C6H20N4Si (P-1) by r²SCAN+rVV10 => nearest neighbours (N–H) 1.02 Å, nearest neighbours (H–C) 1.09 Å, nearest neighbours (N–N) 1.42 Å, nearest neighbours (N–Si) 1.72 Å
NaYbP2O7 (P21/c) by r²SCAN shifted to the HSE06 gap => refractive index at 589 nm (along c) 1.53, refractive index at 589 nm (along b) 1.54, refractive index at 589 nm (perpendicular to the bc plane) 1.54
CuIn (C2/m) by r2SCAN meta-GGA => unscreened plasma energy of free electrons 6.67 eV, least unscreened plasma energy over polarisations 6.08 eV, lowest plasmon 12.48 eV, plasmonic quality −ε1/ε2 at 633 nm 0.50, sunlight absorbed by an opaque piece 26 %, daylight through a 10 nm film 13 %
Fe6GeIr (P4/mmm) by r2SCAN meta-GGA => mean Bader charge (Fe) 0.27 e, mean Bader charge (Ir) -1.20 e, mean Bader charge (Ge) -0.44 e